First-principles data

Compound; System; Method; Remark; Oxygen-17 quadrupolar coupling C_Q [MHz]
InGaZnO4 in a low-density amorphous state at 5.24 g/cm³; "O atom (bonded to 2 Ga and 1 Zn; 3.02 Å from the defect) at an O vacancy holding two H (charge 0; as two H on metals; the missing O was bonded to 2 Ga and 1 Zn; nearest metals Ga at 1.7 Å, Ga at 1.9 Å, Zn at 3.4 Å, In at 3.9 Å and Ga at 4.1 Å)"; HSE06 on r2SCAN geometries; "such values missed their lab check; a learned potential made the glass"; 5.00